Simulation summary

According to r2SCAN, Ba3Sr2Ca4 in #12 (remark: metallic, and in good metals electrons carry most of the heat) has a K/G of 1.73, a longitudinal speed of sound of 2.88 km/s, a sound velocity vT (shear mode) of 1.64 km/s, an average sound speed v_avg of 1.83 km/s, a ΘD of 144 K and a theoretical minimum κL of 0.24 W/mK. According to r2SCAN, CaNbSi2O7 in #5 has a modulus of rigidity (G) of 62.3 GPa, an E-modulus of 165 GPa, a lateral contraction ratio ν of 0.32, a density ρ of 3.75 g/cm3, a bulk modulus of 151 GPa and a universal anisotropy of 1.5. At the r2SCAN level, La3Pd2Ag9 in Immm shows an interband part of Im ε(ω) at a photon energy of 3 eV of 9.3 and an interband part of Im ε(ω) at a photon energy of 5 eV of 5.9. According to r2SCAN+rVV10, C10H10F2N6O6 in #14 has a hole effective mass along b of 22 m₀ and a hole effective mass at 10° from the c* axis of 26 m₀. According to GW (G₀W₀@r2SCAN), Ca3GeN3 in #148 has a theoretical smallest valence-to-conduction band separation at the same k-point of 1.87 eV, a Z_VBM of 0.75, a quasiparticle renormalization factor Z at the CBM of 0.78, a theoretical Eg (with SOC) of 1.53 eV and a theoretical smallest direct gap including spin–orbit coupling (SOC) of 1.87 eV. According to r2SCAN, Gd3CoNi in C2/m has an elastic tensor component C11 of 89.8 GPa, an elastic tensor component C12 of 43.7 GPa, an elastic tensor component C13 of 33.1 GPa, an elastic tensor component C22 of 70.7 GPa, an elastic tensor component C23 of 33.3 GPa and an elastic tensor component C33 of 82.3 GPa. According to r2SCAN, Ca2TiRuO6 in #14 has a net spin moment of 0.20 μB per atom. According to r2SCAN, Ti3TaC2As2 in #156 has a colour parameter L* of 74, a CIE 1976 a* coordinate of 1, a color parameter b* of 0.00 and a C*ab of 1.